{"compound": "sapphire (Al2O3)", "system": "Fe interstitial defect, charge -1, spin 1/2, about C1 symmetry, nucleus: O with 4 Al at 1.87 to 1.98 Å, 2.53 Å from the atom with the most spin", "method": "r²SCAN on HSE06 geometries", "remark": "this charge is never the stable one", "¹⁷O quadrupole coupling constant [MHz]": 2.40, "Voronoi atomic spin population ρ [electrons]": 0.021}
{"compound": "ferroelectric orthorhombic HfO2", "system": "Al dopant on a Hf site, charge 0, spin 1/2, about C1 symmetry, nucleus: O with 3 Hf at 2.02 to 2.10 Å, 2.8 Å from the atom with the most spin", "method": "r²SCAN on HSE06 geometries", "remark": "a lower, rearranged state exists; the electron may be partly the host's own", "¹⁷O quadrupole coupling constant [MHz]": -1.08, "Voronoi atomic spin population ρ [electrons]": 0.018}